Simulation summary

WPt2 (Immm) by r2SCAN meta-GGA (remark: without LO-TO splitting) => highest phonon wavenumber at q = 0 (without LO–TO splitting) 188 cm⁻¹
Heusler Co2FeGe, at T = 300 K by r2SCAN meta-GGA (remark: metallic, and in good metals electrons carry most of the heat; the lattice part leaves out scattering by electrons, so may be too high) => lattice thermal conductivity κ_L 30 W/m·K, κ_L (isotopically pure) 32 W/m·K, lattice thermal conductivity at a grain size of 100 nm 22 W/m·K, lattice thermal diffusivity α_L 9.1 mm²/s, ρc_v 3.27 MJ/(m³ K), C_v-weighted anharmonic phonon linewidth as % of frequency 0.46